Computed values

r2SCAN+U predicts that CoMgBi2O6 (P21/c, monoclinic) has a number of 2p electrons per oxygen atom in filled states of 5.0 and a centroid of the occupied O 2p PDOS (EF = 0) of -3.25 eV.

r²SCAN gives plutonyl sulfate (P21/c, monoclinic) a μ_0M_s of 0.18 T.

r²SCAN gives GdSiBO5 (P31, trigonal) an electric field gradient Vzz at B of 0.62 ×10²¹ V/m², a B-site field-gradient asymmetry parameter of 0.79, a size of the B NMR quadrupolar coupling CQ of 0.611 MHz and a highest ν_NQR(B) of 0.336 MHz.

r²SCAN gives Ta3Pd7Au2 (I4/mmm) a volume-normalised absorption cross-section of a small spherical particle in water over 400–700 nm of 7.8 μm²/μm³ and a volume-normalised absorption cross-section of a small spherical particle in water over 700–1350 nm of 3.8 μm²/μm³.

r²SCAN gives ScCuGe2 (Cmcm) a number of 4p electrons per germanium atom in filled states of 3.1 and a centroid of the occupied Ge 4p PDOS (EF = 0) of -4.01 eV.

r2SCAN+U+rVV10 predicts that MnTlGe2Cl8 (P-1, triclinic) has a Ge–Cl nearest-neighbor distance of 2.26 angstrom, a Mn–Cl nearest-neighbor distance of 2.27 angstrom and a Tl–Cl nearest-neighbor distance of 3.26 angstrom.

r²SCAN gives BaSrLa4O8 (Pmc21) a cell volume per atom of 17.3 Å³/atom.

r2SCAN+rVV10 predicts that ZnBeI4 (I222) has a size of the Be NMR quadrupolar coupling CQ of 0.064 MHz, a highest ν_NQR(Be) of 0.032 MHz, an electric field gradient Vzz at I of -37.4 ×10²¹ V/m², an I-site field-gradient asymmetry parameter of 0.13, a size of the I NMR quadrupolar coupling CQ of 621 MHz and a highest ν_NQR(I) of 186 MHz.

r²SCAN predicts that TaLi2N2F (Pmmn, orthorhombic) has an atomisation energy per atom including spin-orbit effects of 5.40 eV atom⁻¹.

r2SCAN+U shifted to the HSE06 gap predicts that Mn15O28 (P-1) has a principal refractive index at 589 nm (46° from a) of 2.70, a refractive index at 589 nm at 45° to the c axis of 3.01 and a refractive index at 589 nm for light polarized at 45° to b of 3.28.

r²SCAN gives NaEuCr2O8 (I-4m2) a K0 of 72 GPa.

r²SCAN gives Ga3Cu2Ba3 (C2/m, monoclinic) a number of 5p electrons per barium atom in filled states of 6.0, a centroid of the occupied Ba 5p PDOS (EF = 0) of -13.97 eV, a number of 3d electrons per copper atom in filled states of 9.7, a centroid of the occupied Cu 3d PDOS (EF = 0) of -3.25 eV, a number of 4s electrons per gallium atom in filled states of 1.6 and a centroid of the occupied Ga 4s PDOS (EF = 0) of -5.83 eV.